Calculated properties

## Ni2Pd2GeSi3 [Pm]
PBEsol results
remark: doubtful: it includes the strain energy of another functional's geometry
formation energy: -0.5 eV/atom